Computed values

A Zn atom (bonded to 4 O at 1.87 to 2.12 Å) in low-density amorphous InGaZnO4 (5.53 g/cm³) (defect-free, quenched sample 5) was studied in HSE06 on r2SCAN geometries (remark: such values missed their lab check; a learned potential made the glass), where its nuclear quadrupole coupling constant C_Q of ⁶⁷Zn equals -24.9 MHz.